Simulation summary

At the r2SCAN+rVV10 level, cubic perovskite CsCaBr3 (Pm-3m) shows a D_calc of 3.78 g/cm^3, a formation energy with respect to competing phases of -13 meV per atom and a cohesive energy per atom of 3.73 eV/atom. Experiment gives CsCaBr3 (Pm-3m) a density of 3.72 g/cm³ (Eu2+-doped).
According to r2SCANh, defect chalcopyrite CdAl2S4 (I-4) has a calculated Eg^dir of 4.10 eV, a D_calc of 3.08 g/cm^3 and a formation energy with respect to competing phases of -43 meV per atom. Experiment gives CdAl2S4 (I-4) a band gap of 4.2 eV (tetragonal, approximate) and a density of 3.06 g/cm³ (thiogallate).